MACE-MPA-0 (machine-learned potential) gives O7SSn4 in R3, No. 146 a volume of 12.5 A^3/atom. DFT (r2SCAN) predicts that As4GaIn7Sb4 in Pm, No. 6 has a volume of 31.0 A^3/atom. GFN1-xTB (tight binding) predicts that Ir6Pt in C2/m has a volume of 15.7 A^3/atom. DFT (PBEsol) gives Co13Mn3 in Cmm2, No. 35 (remark: doubtful) a volume of 10.1 A^3/atom.